DFT results

ZrSnS2Se2 (C2/m), freestanding sheet, 1L / r2SCAN+D3(BJ) / ionization potential 6.53 eV
La4SbP2Se (P2/m), neutral P-on-Sb antisite, 32-atom cell, from the pure elements / PBEsol / formation energy -0.72 eV
HfSnGe2O8 (Imm2), Sn_Ge^{×} center (site 1 of 2), vs. pure elements, 36 atoms/cell / TPSS (remark: doubtful: it includes the strain energy of another functional's geometry) / formation energy -0.09 eV
TaRu3Co2Al4 (Amm2) / BEEF-vdW (remark: doubtful) / largest spin moment on one atom 0.219 μB
Nb2CSe2 (R-3m), freestanding sheet, layer count 2 / HSE12s (remark: doubtful: the differences between the cells may be largely numerical noise or rounding) / work function 5.21 eV
Nb5Ga2Sb (I4/mcm), neutral Sb vacancy, 32-atom cell, from the pure elements / r2SCAN / formation energy 5.06 eV
Pd (Fm-3m), Ta substituting for Pd, 6.25% Ta / PBEsol / density of states within about 0.4 eV of the Fermi level 1.229 states/eV per atom
SrRhNiGa2 (I-4m2) / PBEsol+DMFT / largest lasting moment of a d shell in the paramagnet 0.042 μB / largest instantaneous moment of a d shell 1.139 μB / mass enhancement of the quasiparticles 1.094